First-principles data

Crystal & Symmetry & System & Theory & Result \\
\hline
Sr2TaNbO7 & Cm, monoclinic & - & r²SCAN & mean distance from Sr to its 6 nearest neighbours 2.488 Å \\
BaSrGe4P4 & P2/m & - & r²SCAN+rVV10 & mean distance from Sr to its 6 nearest neighbours 3.072 Å; mean distance from Ba to its 6 nearest neighbours 3.128 Å \\
BaSr3Te2Br4 & Pm, monoclinic & - & r²SCAN+D3(BJ) & mean distance from Sr to its 6 nearest neighbours 3.206 Å; mean distance from Ba to its 6 nearest neighbours 3.336 Å \\
BaSr2CaSe4 & Cmmm & - & HSE06 & mean distance from Sr to its 6 nearest neighbours 3.143 Å \\
BaSrO2 & Pbcm, orthorhombic & 2 + 2 superlattice & r²SCAN & mean distance from Sr to its 6 nearest neighbours 2.606 Å \\